Compound & Symmetry & Case & Method & Remark & Result \\
\hline
GaAlN2 & P4/mmm & at 3 GPa & GGA-PBEsol & without LO-TO splitting & highest-frequency Γ mode without LO–TO splitting 652 cm-1 \\
CrAu$_5$ & Cmmm & -2.25% biaxial strain in the (001) plane, other dimensions held & GGA-PBEsol & - & calculated energy gap 0.00 eV \\
Au$_2$AgZn$_4$ & R-3m & on the lattice of Au2CuZn4 & r²SCAN & - & density of electronic states g(E) within roughly 0.2 eV on either side of the Fermi level 0.243 states/eV per atom \\
HfTi5Mo2Ga4 & C2/m & +1.6% biaxial strain in the (001) plane & r²SCAN & - & density of electronic states g(E) within roughly 0.4 eV on either side of the Fermi level 0.546 states/eV per atom; energy relative to the unstrained structure 6.797 meV atom⁻¹; direction-averaged in-plane stress σ$_{ip}$ (positive for tension) 4.129 GPa \\